r2SCAN+D3(BJ) gives triclinic H2AlI5 in P1 a formation energy of -0.6 eV/atom. HISS predicts that orthorhombic ZnHg3Te4 in Amm2 (pressurized to 2 GPa) has a volume of 32 Å³/atom. PBEsol+SOC gives monoclinic Rh2Ti in P2/m a density of states within about 0.4 eV of the Fermi level of 0.714 states/eV per atom. r2SCAN predicts that Co2GeS4 in I-42m (remark: doubtful) has a hole mass (harmonic mean over directions) of 2.509 m_e. LDA gives trigonal ZrHfSe2Te2 in P3m1 a volume of 26 Å³/atom. r2SCAN predicts that monoclinic CuScSe2 in C2/m has a bulk modulus of 62 GPa. optB86b-vdW gives cubic Ag2Pd6B in Fm-3m (remark: doubtful) a density of states within about 0.2 eV of the Fermi level of 0.418 states/eV per atom. HSE06 gives orthorhombic AlGa2In2P5 in Imm2 a computed band gap of 2.2 eV. PET-OMat-S (machine-learned potential) gives trigonal Al5GaP5Sb in P3m1 an elastic constant C44 of 37.38 GPa, a Poisson's ratio (Hill average) of 0.263, a Vickers hardness (empirical estimate) of 6.136 GPa, a longitudinal speed of sound in a polycrystal of 6.487 km/s, a transverse speed of sound in a polycrystal of 3.680 km/s and an elastic Debye temperature of 433.5 K. r2SCAN gives tetragonal Bi4Pb2CdBe in I-4 a density of states within about 0.2 eV of the Fermi level of 0.192 states/eV per atom. PBEsol predicts that trigonal GaZn2 in P-3m1 has a mean Fermi velocity of 12.39 10⁵ m/s, a Drude plasma energy (mean over directions) of 10.38 eV, a Drude plasma energy (in the basal plane) of 11.09 eV, a Drude plasma energy (along c) of 8.817 eV, a resistivity times mean free path, ρλ (mean over directions) of 7.027 10⁻¹⁶ Ω m² and a resistivity times mean free path, ρλ (in the basal plane) of 6.402 10⁻¹⁶ Ω m². r2SCAN+SOC predicts that rhombohedral In2Ga3AsBi4 in R3m has a density of states within about 0.2 eV of the Fermi level of 0.111 states/eV per atom.